Simulation summary

[r²SCAN] Chevrel-phase CoMo₆Se₈: crystallographic density Dx = 6.95 g/cm³, energy relative to competing phases = 101 meV per atom, cohesive energy Ec = 4.41 eV per atom, DOS at EF = 0.53 per eV per atom
[r²SCAN] Mo₃N₄ (space group P3̄m1): net magnetization = 0.00 Bohr magnetons per atom
[r²SCAN] W₅Si₂ (space group I4/mmm): ΔEf = 0.11 eV per atom
[r2SCAN+U] MoPO₄ (space group Imma): K0 = 103 GPa